DFT results

formula, space group, method, local magnetic moment on Fe [μ_B], local magnetic moment on Co [μ_B], local magnetic moment on Si [μ_B], local magnetic moment on B [μ_B]
CoFe4SiB2, "I4/mcm, #140", r2SCAN meta-GGA, 2.27, 1.50, -0.10, -0.10